Computed values

According to PET-OMat-S (machine-learned potential), B substituting for C in MgC2 (I4/mmm) (1 in 16) has a substitution energy of 1.49 eV. At the DFT (PBEsol) level, B substituting for C in Ti4InAlC2 (P-6m2) (1 in 8) shows a substitution energy of 1.45 eV. According to PET-OMAD-S (machine-learned potential), P substituting for S in Hg4STe3 (I-42m) (1 in 4) has a substitution energy of 0.85 eV. According to RPBE, Sb_Ge (site 1 of 2) in Ge3Si3N8 (C2) (substitution level 1/6) (remark: doubtful: it includes the strain energy of another functional's geometry) has a substitution energy of 3.37 eV. At the DFT (PBE) level, In_Mg in ScMgKN2 (P-4m2) (substitution level 1/8) (remark: doubtful: it includes the strain energy of another functional's geometry) shows a substitution energy of 2.49 eV. According to LAK, Sb_Se (site 3 of 4) in ZrHf2S2Se4 (P3m1) (substitution level 1/16) (remark: doubtful: it includes the strain energy of another functional's geometry) has a substitution energy of 3.07 eV. At the r2SCAN+rVV10 level, P_S in Pt2SSe2Te (P3m1) (substitution level 1/4) (remark: doubtful: it includes the strain energy of another functional's geometry) shows a substitution energy of 0.16 eV. At the SevenNet-l3i5+D3(BJ) (machine-learned potential) level, S_F (site 4 of 4) in Al2GaF9 (Cmmm) (substitution level 1/18) shows a substitution energy of 7.30 eV. According to SevenNet-l3i5 (machine-learned potential), Co_Ru in Al2Ru2LaB (P4/mmm) (substitution level 1/8) has a substitution energy of 0.41 eV. According to WC, B substituting for C in Ta2GaC MAX phase (P63/mmc) (1 in 8) (remark: doubtful: it includes the strain energy of another functional's geometry) has a substitution energy of 0.11 eV. According to optB88-vdW, Sb_Nb (next to 4 S and 2 Se) in WNbSSe3 (Pmm2) (substitution level 1/4) (remark: doubtful: it includes the strain energy of another functional's geometry) has a substitution energy of 4.85 eV. At the DFT (PBEsol) level, S_Cl in Ca3AsCl3 (Pm-3m) (substitution level 1/12) shows a substitution energy of 2.11 eV.